{"compound": "tetragonal BaCuGa3", "space_group": "I4mm", "method": "PET-OMat-S (machine-learned potential)", "volume [Å³/atom]": 22}
{"compound": "monoclinic CdAu2Al", "space_group": "Cm", "method": "PET-OMAD-S (machine-learned potential)", "volume [Å³/atom]": 17}